Computed values

* amorphous Ga-Zn-O with Ga:Zn = 1:5, O atom (bonded to 4 Zn; 3.52 Å from the defect) at interstitial H (charge -1; as a hydroxyl; nearest metals Zn at 2.3 Å, Zn at 2.3 Å, Zn at 2.4 Å, Zn at 2.6 Å and Zn at 2.9 Å): LAK on r2SCAN geometries (remark: such values missed their lab check; a learned potential made the glass; it may ionize in a larger cell; metals trap two of the electrons, and in HSE06 such forms are almost never as stable as charge +1; includes a lasting rearrangement of the glass) ¹⁷O quadrupolar coupling constant C_Q -1.73 MHz
* amorphous In-Ga-O with In:Ga = 1:5, O atom (bonded to 1 In and 2 Ga; 3.04 Å from the defect) at an O vacancy (charge 0; the missing O was bonded to 1 In and 2 Ga; nearest metals Ga at 1.4 Å, In at 1.7 Å, Ga at 2.6 Å, Ga at 3.5 Å and Ga at 3.5 Å): HSE06 on r2SCAN geometries (remark: such values missed their lab check; a learned potential made the glass; includes a lasting rearrangement of the glass) ¹⁷O quadrupolar coupling constant C_Q 4.78 MHz
* amorphous In-Ga-O with In:Ga = 2:1, O atom (bonded to 3 In and 1 Ga; 2.81 Å from the defect) at interstitial H (charge -1; as a hydroxyl; nearest metals Ga at 2.4 Å, In at 2.7 Å, In at 2.8 Å, Ga at 2.8 Å and In at 3.0 Å): r²SCAN (remark: such values missed their lab check; a learned potential made the glass; it may ionize in a larger cell; metals trap two of the electrons, and in HSE06 such forms are almost never as stable as charge +1) ¹⁷O quadrupolar coupling constant C_Q 2.24 MHz, electric-field-gradient (EFG) asymmetry η 0.30
* amorphous In-Ga-Zn oxide (In:Ga:Zn = 3:1:1), O atom (bonded to 3 In and 1 Zn; 2.44 Å from the defect) at interstitial H (charge +1; as a hydroxyl; nearest metals In at 2.4 Å, Zn at 2.5 Å, Zn at 2.6 Å, In at 2.6 Å and In at 2.6 Å): r²SCAN (remark: such values missed their lab check; a learned potential made the glass; the sign means little, as η is near 1) ¹⁷O quadrupolar coupling constant C_Q 1.35 MHz, electric-field-gradient (EFG) asymmetry η 0.95